Computed values

crystal & space group & system & theory & result \\
\hline
Mg3MoO6 & R3 & (11-20) surface, ending in O over 2 O and, on the other side, ending in 2 O over O & r²SCAN & mean E_surf 1.41 J/m²; occupied surface-state energy relative to the VBM 1.31 eV; mean tensile surface stress τ (in-plane average) 1.6 N/m \\
CaAuSn & Imm2 & (001) surface, ending in Ca over 2 Au and, on the other side, ending in Ca over 2 Sn & r²SCAN & mean E_surf 0.90 J/m²; mean tensile surface stress τ (in-plane average) 0.5 N/m \\
orthorhombic La-Ni-Sn compound La4NiSn8 & #25 & (010) surface plane, top layer half a layer of La2Sn4, then La2NiSn4 & r²SCAN & mean E_surf 0.93 J/m²; mean tensile surface stress τ (in-plane average) 0.2 N/m \\
hexagonal Y3Mg3IrPdCu & #174 & (11-20) surface plane, top layer Y, then Y and IrPdCu and, on the other side, top layer Y, then Mg & r²SCAN & mean E_surf 1.15 J/m²; mean tensile surface stress τ (in-plane average) 0.9 N/m \\
Mn4GaAl & P-1 & (1-10) surface, ending in GaAl over 2 Mn and, on the other side, ending in 2 Mn over 2 Mn & r²SCAN & mean E_surf 1.68 J/m²; mean tensile surface stress τ (in-plane average) 1.6 N/m \\
tetragonal W-Mo-Al compound WMo5Al2 & #115 & (001) surface plane, top layer Mo, then Mo2Al and, on the other side, top layer Mo2Al, then W & r²SCAN & mean E_surf 2.98 J/m²; mean tensile surface stress τ (in-plane average) 2.5 N/m \\
A15 Nb3Ge & Pm-3n & (110) surface, ending in Ge over Nb and, on the other side, ending in Nb over Nb and Nb & r²SCAN & mean E_surf 2.05 J/m²; mean tensile surface stress τ (in-plane average) 2.4 N/m \\
orthorhombic Ca-Y-Rh-Ga compound CaYRh2Ga & #44 & (011) surface plane, top layer Y, then Rh and, on the other side, top layer Ca, then Rh & r²SCAN & mean E_surf 1.28 J/m²; mean tensile surface stress τ (in-plane average) 1.1 N/m \\